First-principles data

1. TiNb₃O₆ (space group R3̄): the RPA on a reaction (on r²SCAN's orbitals) average discharge voltage to a 0.05 V cutoff vs. Li metal (RPA) 0.88 V